Simulation summary

Calculations on Sr$_4$GeS$_5$ [I4, no. 79] with PBEsol yield a direction-averaged hole mass m$_h$ (harmonic mean) of 1.373 m_0, a VRH shear modulus G of 29.09 GPa, a modulus of elasticity (Hill average) of 73.24 GPa, an elastic stiffness coefficient c$_{11}$ of 111.1 GPa and an elastic stiffness coefficient c$_{12}$ of 26.44 GPa.